First-principles data

Within ωB97M-V/SMD//B3LYP-D4 with no outer waters, [Co(C$_2$H$_4$NO$_2$)(H$_2$O)$_4$]⁺(aq) (octahedral, quartet, ligand bound by 1 O on N and 1 carbonyl O, protonated at amide N; ligand, in any protonation state: acetohydroxamate) is found to have an IAO charge on Co of 1.40 e, an intrinsic atomic orbital charge on the acetohydroxamate ligand of -0.72 e, a mean IAO partial charge on the H₂O ligands of 0.08 e, an IAO partial charge of the most positively charged hydrogen atom of 0.433 e and a Co spin population of 2.77.